We ran DFT (r2SCAN) on Na₁₅CuMo₈O₃₂ [R3̄m, no. 166] and found that its formation enthalpy is -2.2 eV atom⁻¹.
When Hg₃(BF₄)₂F₄ [R3̄, no. 148] is calculated with HSE06+D3, the formation enthalpy is -2.2 eV atom⁻¹.
When RbRhS₂ [R3̄m, no. 166] is calculated with r²SCAN+rVV10, the formation enthalpy is -0.9 eV atom⁻¹.
When Cs₅Nb₁₂O₃₂ [C2/m, no. 12] is calculated with DFT (r2SCAN), the formation enthalpy is -2.8 eV atom⁻¹.
When ZnBe4Se4S [P21] is calculated with r²SCAN+rVV10, the formation enthalpy is -1.0 eV atom⁻¹.
We ran DFT (r2SCAN) on Li₂ScInO₄ [I4̄m2, no. 119] and found that its formation enthalpy is -2.6 eV atom⁻¹.
We ran DFT (r2SCAN) on Sr₂ThGe₄O₁₂ [P4/nbm, no. 125] and found that its formation enthalpy is -2.6 eV atom⁻¹.
We ran r²SCAN+U on TiV₄O₁₂ [P2₁3, no. 198] and found that its formation enthalpy is -2.4 eV atom⁻¹.
When α-AlF3 [R-3c] is calculated with DFT (r2SCAN), the formation enthalpy is -3.9 eV atom⁻¹. In the lab, it shows a formation enthalpy of -1504 kJ/mol (298 K).
When Ge₈Te₇Se [R3m, no. 160] is calculated with r²SCAN+rVV10, the formation enthalpy is -0.1 eV atom⁻¹.
We ran r²SCAN+rVV10 on CuZn₂AlP₈ [P2₁/c, no. 14] and found that its formation enthalpy is -0.3 eV atom⁻¹.
When CsPt₄CdB₂ [I4̄2m, no. 121] is calculated with DFT (r2SCAN), the formation enthalpy is -0.3 eV atom⁻¹.